Calculated properties

Q: What does r2SCAN+rVV10 give for the reaction Si-O + NH3 → Si-NH2 + H-O of one molecule with one Si-O bond in SiCO glass without hydrogen (carbon content 9 at.%, represented by Si$_{42}$C$_{10}$O$_{64}$) (at one typical 1.61 Å bond of the attacked SiO4 unit, leaving O shared by 2 Si with a bond angle of 122°, transition-state values) (remark: the glass is a bond-switching model)?
A: The partial-Hessian imaginary frequency (remaining host atoms fixed) is 314 cm⁻¹, the r(Si_attacked–O_leaving) is 1.84 angstrom, the internuclear distance r between the attacked silicon and the nitrogen of the attacking molecule is 1.76 angstrom, the r(N_mol···H_transferred) is 1.62 angstrom and the distance between the leaving-group oxygen and the transferring hydrogen is 1.04 angstrom.

Q: What does LAK on r2SCAN geometries give for an O atom (bonded to 2 Ga and 1 Zn; 3.22 Å from the defect) at interstitial H (charge -1; as a hydroxyl; nearest metals Ga at 2.3 Å, Ga at 2.4 Å, Ga at 2.4 Å, Ga at 2.9 Å and Ga at 3.0 Å) in Ga-Zn-O in the amorphous phase (Ga:Zn at. ratio 5:1) (remark: such values missed their lab check; a learned potential made the glass; metals trap two of the electrons, and in HSE06 such forms are almost never as stable as charge +1)?
A: The C_Q(¹⁷O) is 4.96 MHz.

Task: estimate the r2SCAN + T-matrix and Boltzmann transport result for a platinum atom occupying a zinc lattice site in IGZO (space group R3m) (ordered configuration, +2 charge state, 2 unpaired spins, carrier scattering excluded, defect density 1e20 cm⁻³) (remark: this method missed its lab check on dopants that give free carriers; the defect's scattering is probably a little low; leaves out scattering by the defect's spin or reorientation; the real, disordered material conducts heat much less well).
Answer: κ$_{L}$ (⊥ c, 300 K) 15.8 W m⁻¹ K⁻¹ and lattice thermal conductivity along the c axis at 300 K 12.3 W m⁻¹ K⁻¹

Task: estimate the PBEsol on r2SCAN geometries result for Ti-site Na in amorphous TiN (site-averaged) (remark: not checked against measurements; a learned potential made the glass; sites were chosen for an easy hop of the host's atom).
Answer: E$_{m}$ into a neighbouring V_Ti 0.43 eV

Task: estimate the r2SCAN+rVV10 result for the reaction Si-O + H2O → Si-OH + H-O of one molecule with one Si-O bond in densified amorphous SiO2 (at one 1.62 Å bond picked for a low transition state, with the attacked Si bonded to 4 O, and the leaving O to 2 Si at an angle of 138° to the bond) (remark: the glass is a bond-switching model).
Answer: change in zero-point energy on forming the prereaction complex from the gas-phase molecule and the empty glass 0.14 eV, zero-point energy correction to the transition-state energy relative to the free gas and the empty glass 0.01 eV and ZPE-corrected minus uncorrected reaction energy (both measured from the free gas and the empty glass) 0.12 eV

Task: estimate the r2SCAN+rVV10 result for Al(110) + 6.7 N/nm² (adsorbed on the bare surface) (A = 0.90 nm² per surface cell) (remark: a rebuilt layer, which a real surface needn't reach).
Answer: average net charge from Bader analysis per added N atom coordinated by 4 Al and located over 0.6 Å lower than at least one of them -2.53 e and average d(N–Al) (added N bound to 4 Al, one or more of which sit over 0.6 Å above it) 1.884 angstrom

Q: What does PBEsol ΔSCF on r2SCAN+rVV10 geometries give for a Ta atom (bonded to 5 N) of intact adsorbed Ta(NMe2)5 on Ru(0001), with a quarter layer of O in hcp hollows (2×2) (coverage 0.99 per nm²) (remark: its lab check passed, but had no case like this; its calibration, in a metal, may not carry over; less sure for a transition metal in a compound)?
A: The Ta 4f7/2 core-level binding energy (CLBE, Fermi-level reference, aligned to one measured peak) is 24.03 eV.

Q: What does PBEsol ΔSCF on r2SCAN+rVV10 geometries give for a Si atom (bonded to O and 3 C) of intact adsorbed SiMe3(OMe) on bare Mo(110) (coverage 0.89 per nm²) (remark: not checked against measurements; the hole is probably overscreened in this small cell)?
A: The core-level Si 2p3/2 binding-energy shift (relative to Si bonded to O and 3 C in gaseous SiMe3(OMe), after adding the adsorbate-free surface's work function) is 0.04 eV.

Task: estimate the HSE06 ΔSCF on r2SCAN geometries result for Zr on Ga's site in beta-Ga2O3 (space group C2/m) (charge +1, on the Ga site with 6 O at 1.94 to 2.07 Å, atom: O with 2 Ga at 1.86 to 1.98 Å and 1 Zr at 2.02 Å, 2.0 Å from the defect) (remark: such values missed their lab check).
Answer: oxygen 1s core-electron binding energy minus its value at the same site in the defect-free lattice 0.65 eV and O 1s core-level shift with respect to the site-averaged pristine bulk value 0.42 eV

Task: estimate the r2SCAN+rVV10 result for the reaction GeH4(g) → GeH3* + H* (dissociative adsorption) at two neighbouring rebonded atoms at a step's foot (bare Si and bare Si) on otherwise H-terminated Si(001)-(2×1) with rebonded SB steps (lateral cell area of 4.73 nm²) (remark: not checked against measurements).
Answer: adsorption energy prior to reaction, negative for binding -0.15 eV and reaction energy ΔE, separated reactants → product, at the most favorable site found -2.62 eV

Task: estimate the r2SCAN+rVV10 result for a free-standing (001) film of 5 cation layers cut from α-PbO2-type (Pbcn) TiO2 (indexed on a 4.5 × 5.5 × 4.9 Å cell, bare) (remark: not checked against measurements; the k-mesh can miss a band edge).
Answer: electron affinity E$_{vac}$ − E$_{C}$ (bulk E$_{C}$, avg. of both faces) 4.28 eV

Q: What does LAK ΔSCF on r2SCAN geometries give for a Zn atom (neighbours O at 1.92, 1.95 and 2.02 Å; H at 1.65 Å; nearest metal Zn at 2.99 Å; 1.65 Å from the defect) at an O vacancy holding one H (charge -1; as H on metal; the missing O was bonded to 1 In, 2 Ga and 1 Zn; nearest metals Ga at 1.7 Å, Ga at 1.7 Å, Zn at 1.9 Å, In at 2.6 Å and Ga at 3.2 Å) in a-InGaZnO (In:Ga:Zn = 1:3:6) (remark: not checked against measurements; a learned potential made the glass; metals trap two of the electrons, and in HSE06 such forms are almost never as stable as charge +1; without the cell's charged background, about 0.2 eV higher per unit of positive charge)?
A: The Zn 2p core-level shift (CLS) from the mean Zn binding energy in the pristine film is -0.05 eV.